HSE06 predicts that interstitial H at the MoSi₂(110)/Si(111) interface (incorporated dose: 1.95x10^14 at/cm2) (remark: an idealized interface; the same calculation in r2SCAN failed its lab check) has an n-type Schottky barrier Φ_Bn of 0.20 eV and a hole Schottky barrier height of 0.95 eV. r2SCAN gives PtGe2 on Si(001) an interfacial energy of 0.45 J m-2. HSE06 gives Ga_(Ge,Si) at the PtSi(110)/Si₀.₅Ge₀.₅(111) interface (incorporated dose: 1.25x10^14 at/cm2) (remark: an idealized interface; the same calculation in r2SCAN failed its lab check) an E_rel (Si site, Si₀.₅Ge₀.₅ interior, main interface site = 0) of 1.04 eV, an energy to move the dopant from the main interface site to the Si site in the third atomic layer of Si₀.₅Ge₀.₅ of 0.91 eV, an energy to move the dopant from the main interface site to the Si site in the third atomic layer of PtSi of 0.06 eV, a site energy w.r.t. the main interface site (substituting for Si, 4th PtSi atomic layer) of 0.00 eV and an E_rel (Si site, PtSi interior, main interface site = 0) of -0.07 eV. r²SCAN+rVV10 predicts that ZrO₂(100) [Pca2₁]/HfZrO₄(001) [P2₁] [ferroelectric hafnia (100)] has an interfacial work of separation of 3.73 J m-2, a shortest distance across the interface of 2.13 Å and an interface dipole barrier of -0.14 eV. r²SCAN+rVV10 with HSE06 band edges predicts that CuCl(110) [F4̄3m] grown on Ga₂AsP(100) [P4̄m2] [zincblende (110)] (remark: this method missed its lab check) has a ΔE_v (film relative to the substrate) of -0.49 eV and a ΔE_c (film relative to the substrate) of 0.12 eV. r²SCAN+rVV10 gives Fm-3m Co2MnGa(100) on R-3m NaInS2(10-14) a shortest distance across the interface of 2.18 Å and an interface dipole barrier of 0.75 eV. r²SCAN+rVV10 with HSE06 band edges predicts that an Au(111) [Fm3̄m]/ZnO(112̄0) [P6₃mc] Schottky contact (remark: this method failed a lab check: a barrier's change between two metals on one substrate) has an n-SBH of 0.59 eV and a p-SBH of 1.93 eV. In the lab, Au on ZnO shows a Schottky barrier for electrons of 0.65 eV (300 K). r²SCAN+rVV10 gives PtSe₂(0001) [P3̄m1]/BaO(100) [Fm3̄m] a shortest distance across the interface of 3.42 Å and an interface dipole barrier of 1.70 eV. r²SCAN+rVV10 with HSE06 band edges gives F-43m InP(110) on Pnma ScAlO3(100) a ΔE_v (film relative to the substrate) of 3.31 eV and a ΔE_c (film relative to the substrate) of -1.84 eV. r2SCAN predicts that Al₀.₂₅Ga₀.₇₅As on (001) GaAs with Bi substitution for As at the interface (incorporated dose: 1.56x10^14 at/cm2) has an E_rel (As site, GaAs interior, main interface site = 0) of 0.00 eV, a relative energy when substituting for As in the 8th GaAs atomic layer (main interface site = 0) of 0.00 eV, a site energy w.r.t. the main interface site (substituting for As, 4th GaAs atomic layer) of 0.00 eV, an energy at the As site in the second atomic layer of GaAs relative to the main interface site of 0.00 eV, an energy on the As site in the first atomic layer of Al₀.₂₅Ga₀.₇₅As relative to the main interface site of 0.09 eV and an E_rel (As site, Al₀.₂₅Ga₀.₇₅As interior, main interface site = 0) of 0.10 eV. r²SCAN+rVV10 predicts that ScRh₃(111) [Pm3̄m]/GaPO₄(0001) [P3₁21] has a shortest distance across the interface of 2.07 Å and an interface dipole barrier of -0.54 eV. r²SCAN with HSE06 band edges predicts that 6H-SiC(0001̄) covered by MgIr₂ (remark: this method failed its lab check) has an n-SBH of 0.81 eV and a p-SBH of 2.10 eV.